Calculated properties

## ordered IrGe$_{0.5}$Si$_{0.5}$ (P4/nmm)
GGA-PBEsol results
electronic density of states near the Fermi level (within about 0.2 eV): 0.720 states/eV per atom